Calculated properties

Ga5InP3As3 (#6), uniaxial strain ε = -1.5% along [100] by GGA-PBEsol -> hole mass (harmonic mean over directions) 0.139 m_e, energy relative to the unstrained cell 1.834 meV/atom, uniaxial stress, positive in tension -1.701 GPa
NbTaScLuO8 (#3), (010) plane strained biaxially by +3% by GGA-PBEsol -> hole mass (harmonic mean over directions) 2.101 m_e, energy relative to the unstrained cell 20.07 meV/atom, mean in-plane stress, positive in tension 9.063 GPa
CuP2SbSe6 (P-31c) by GLLB-SC (remark: doubtful) -> hole mass (harmonic mean over directions) 0.994 m_e
Li5TaS5 (C2/m) by LAK (remark: doubtful) -> hole mass (harmonic mean over directions) 0.843 m_e
GeHf2O6 (#5) by GGA-PBE (remark: doubtful) -> hole mass (harmonic mean over directions) 3.323 m_e
MnTiO3 (R3c), at 2.5 GPa by r²SCAN (remark: doubtful) -> hole mass (harmonic mean over directions) 4.452 m_e
GeSi3O8 (#10), (001) plane strained biaxially by +3% by DFT-LDA -> hole mass (harmonic mean over directions) 1.348 m_e
Sc3InN4 (P21/m), +1.5% uniaxial strain along [100], other dimensions held by r²SCAN -> hole mass (harmonic mean over directions) 0.644 m_e, energy relative to the unstrained cell 2.938 meV/atom, uniaxial stress, positive in tension 5.735 GPa